First-principles data

According to DFT (r2SCAN), Ir_i in 4H-SiC (lowest formation energy configuration for each q) (remark: not checked against measurements) has a relaxation volume (charge 0) of 21.5 Å³, a slope of the formation energy with tensile biaxial strain in the (001) plane (charge 0) of -609 meV/%, a slope of the formation energy with tensile strain under uniaxial stress along [100] (charge 0, minimum over orientations) of -281 meV/% and a slope of the formation energy with tensile strain under uniaxial stress along [100] (charge 0, maximum over orientations) of -192 meV/%.

According to hybrid DFT (HSE06), the V_O-V_O associate in baddeleyite-type HfO2 (lowest formation energy configuration for each q) (remark: not checked against measurements) has a relaxation volume (charge 0) of -2.1 Å³, a slope of the formation energy with tensile biaxial strain in the (001) plane (charge 0) of 0 meV/% and a slope of the formation energy with tensile strain under uniaxial stress along [100] (charge 0) of 3 meV/%.